First-principles data

With r2SCAN, we obtain for CuPdCa$_{2}$ (space group P2$_{1}$/m) a shear modulus of 22.7 GPa, a Young's modulus of 58.6 GPa, a Poisson ratio of 0.29, a density of 4.42 g/cm³, a hydrostatic bulk modulus of 46.1 GPa and a universal anisotropy index of 0.30. With r2SCAN, we obtain for Cu$_{3}$Ni (space group P2/m) a permittivity at 633 nm (ε1) of -12 and a permittivity at 633 nm (ε2) of 17. Calculations on SnAuAs (space group C2) with r²SCAN+rVV10 yield a volume of 24.4 Å³ per atom. With r2SCAN, we obtain for AuPt$_{2}$Y$_{3}$ (space group P4/mmm) an interband ε2 (3 eV) of 5.9 and an interband ε2 (5 eV) of 12.